Simulation summary

Calculations on AlCl3 adsorbed on GaN(10-10), with one F on each top Ga and one H on each top N (coverage 1.01 per nm², intact) with ωB97M-V//r²SCAN+rVV10 (remark: not checked against measurements; at best metastable, as a reacted form is lower in r2SCAN+rVV10) yield an Ead referenced to 0.5 Al2Cl6 of -1.01 eV.
With r²SCAN+rVV10, we obtain for AlCl3 adsorbed on the clean α-MoO3(010) surface (coverage 0.77 per nm², intact) (remark: not checked against measurements) an Ead referenced to 0.5 Al2Cl6 of -0.38 eV.
Calculations on one N2 molecule on free-standing graphene with a divacancy whose 4 rim atoms are replaced by O with RPBE-D3(0) on r²SCAN+rVV10 geometries (remark: r2SCAN+rVV10 missed its lab check on the few such cases measured) yield an adsorption energy at the physisorption minimum (negative for binding) of -0.123 eV.
With r²SCAN+rVV10, we obtain for AlCl3 adsorbed on a free monolayer of MoSe2 (coverage 0.66 per nm², intact) (remark: not checked against measurements) an Ead referenced to 0.5 Al2Cl6 of -0.06 eV.
Calculations on Cl* on Pt(111) (2.1 Cl atoms/nm², most stable site) with rev-vdW-DF2 (remark: this method missed its lab check on pure metals) yield an adsorption energy (Cl taken from gaseous HCl minus ½ H2, negative if exothermic) of -0.60 eV.
Calculations on one NO molecule on free-standing monolayer h-BN with a four-atom hole (one N and its three neighbours) whose 6 rim atoms are replaced by O with HSE06-D3(BJ) on r²SCAN+rVV10 geometries (remark: r2SCAN+rVV10 missed its lab check on the few such cases measured) yield an adsorption energy (in its physisorption well on the way in, negative if bound) of -0.144 eV and an adsorption energy (in its physisorption well on the way out, negative if bound) of -0.070 eV.
With r²SCAN+rVV10, we obtain for AlMe2Cl adsorbed on fluorinated monoclinic HfO2(-111), with 18.3 F per nm² (coverage 0.76 per nm², intact) (remark: not checked against measurements; the surface is metastable, as it has a lower form; a bond of the surface opens) an energy of adsorption from one-half of an isolated [(CH3)2AlCl]2 molecule of -0.75 eV.
Calculations on AlMe2Cl adsorbed on Ge(100)-(2×1), with one SH and one H on each dimer, and every SH on the same side of the row (coverage 0.78 per nm², intact) with RPBE-D3//r²SCAN+rVV10 (remark: not checked against measurements) yield an energy of adsorption from one-half of an isolated [(CH3)2AlCl]2 molecule of -0.36 eV.
Calculations on AlMe2Cl adsorbed on hydroxylated monoclinic ZrO2(-111), with 2.3 terminal OH, 2.3 bridging OH and 2.3 H2O per nm² (coverage 0.75 per nm², intact) with rev-vdW-DF2//r²SCAN+rVV10 (remark: not checked against measurements; a bond of the surface opens) yield an energy of adsorption from one-half of an isolated [(CH3)2AlCl]2 molecule of -1.30 eV.
With r²SCAN+rVV10, we obtain for AlCl3 adsorbate on the clean (0001) surface of rhenium (coverage 0.95 per nm², intact) (remark: this method missed its lab check) an Ead referenced to 0.5 Al2Cl6 of -1.91 eV.
Calculations on AlMe3 adsorbed on α-cristobalite SiO2(101) with 4.9 Si-H per nm² (coverage 0.61 per nm², intact) with HSE06-D3//r²SCAN+rVV10 (remark: not checked against measurements) yield an E(adsorbate/surface) − E(surface) − ½E(Al2Me6) of -0.11 eV.
With BEEF-vdW on rescaled rev-vdW-DF2 geometries, we obtain for Cl* on Pd(100) (1.6 Cl atoms/nm², most stable site) (remark: the same calculation in rev-vdW-DF2 missed its lab check on pure metals) an adsorption energy (Cl taken from gaseous HCl minus ½ H2, negative if exothermic) of -0.94 eV.
With HSE06-D3//r²SCAN+rVV10, we obtain for AlCl3 adsorbed on hydroxylated anatase TiO2(001), with 4.7 terminal OH per nm² (coverage 0.78 per nm², intact) (remark: not checked against measurements; the real surface's reconstruction is left out) an Ead referenced to 0.5 Al2Cl6 of -1.68 eV.
With rev-vdW-DF2//r²SCAN+rVV10, we obtain for AlCl3 adsorbed on bare Si(111), with adatoms and rest atoms (2×2) (coverage 0.65 per nm², intact) (remark: the same calculation in r2SCAN+rVV10 missed its lab check) an Ead referenced to 0.5 Al2Cl6 of -1.20 eV.
With rev-vdW-DF2, we obtain for AlCl3 on unpassivated C54-TiSi2(001) (coverage 0.64 per nm², intact) (remark: not checked against measurements; the thin slab distorts; the surface is metastable, as it has a lower form; at best metastable, as a reacted form is lower in r2SCAN+rVV10; a bond of the surface opens) an Ead referenced to 0.5 Al2Cl6 of -2.21 eV.
With HSE06-D3//r²SCAN+rVV10, we obtain for AlMe2Cl adsorbed on hydroxylated α-Al2O3(0001), with 15.3 bridging OH per nm² (coverage 0.73 per nm², intact) (remark: not checked against measurements) an energy of adsorption from one-half of an isolated [(CH3)2AlCl]2 molecule of -1.42 eV.
With RPBE-D3(0) on r²SCAN+rVV10 geometries, we obtain for one Ar atom on free-standing monolayer h-BN with a triangular nine-atom hole (six B and three N) whose 9 rim atoms each carry one H (remark: r2SCAN+rVV10 missed its lab check on the few such cases measured) an adsorption energy at the physisorption minimum (negative for binding) of -0.132 eV.
With RPBE on rescaled rev-vdW-DF2 geometries, we obtain for O* on Cu(110) (1.8 O atoms/nm², most stable site) (remark: the same calculation in rev-vdW-DF2 missed its lab check on pure metals) an energy of adsorption per O atom from H2O gas with release of H2 gas (negative for an exothermic process) of 1.00 eV.
Calculations on AlMe3 adsorbed on bare rutile GeO2(110) (coverage 0.93 per nm², intact) with r²SCAN+rVV10 (remark: not checked against measurements; the gap nearly closes, so it's sensitive to the cell and method; depends on the slab's thickness; at best metastable, as a reacted form is lower in r2SCAN+rVV10) yield an E(adsorbate/surface) − E(surface) − ½E(Al2Me6) of -0.74 eV.
With HSE06-D3//r²SCAN+rVV10, we obtain for AlMe2Cl adsorbed on bare amorphous InGaZnO4 (coverage 0.86 per nm², intact) (remark: not checked against measurements; one small patch, and a learned potential made the glass; at best metastable, as a reacted form is lower in r2SCAN+rVV10) an energy of adsorption from one-half of an isolated [(CH3)2AlCl]2 molecule of -2.37 eV.
With ωB97M-V//r²SCAN+rVV10, we obtain for AlMe2Cl adsorbed on AlN(10-10), with one OH on each top Al and one H on each top N (coverage 1.08 per nm², intact) (remark: not checked against measurements; the surface is metastable, as it has a lower form) an energy of adsorption from one-half of an isolated [(CH3)2AlCl]2 molecule of -1.08 eV.
With vdW-DF2, we obtain for AlCl3 on clean Ta-terminated θ-TaN(0001) (coverage 1.12 per nm², intact) (remark: the same calculation in r2SCAN+rVV10 missed its lab check; the surface is metastable, as it has a lower form; at best metastable, as a reacted form is lower in r2SCAN+rVV10) an Ead referenced to 0.5 Al2Cl6 of -1.35 eV.
Calculations on BH3 on Ru(0001) precovered with 0.25 ML O in hcp sites, (2×2) cell (coverage 0.99 per nm², intact) with r²SCAN+rVV10 (remark: not checked against measurements; at best metastable, as a reacted form is lower in r2SCAN+rVV10) yield an Ead referenced to 0.5 B2H6 of -1.32 eV.
Calculations on atomic Cl on the Si-terminated tetragonal WSi2(112) surface (1.2 Cl atoms/nm², most stable site) with r²SCAN+rVV10 on rescaled rev-vdW-DF2 geometries (remark: the same calculation in rev-vdW-DF2 missed its lab check on pure metals) yield an adsorption energy (Cl taken from gaseous HCl minus ½ H2, negative if exothermic) of -1.70 eV.